First-principles data

| crystal | symmetry | functional | valence-band hole effective mass within the ab plane [m0] | hole effective mass along the c axis [m0] |
|---|---|---|---|---|
| CaMg2MnSe4 | I4/mmm | DFT (r2SCAN) | 2.7 | 0.51 |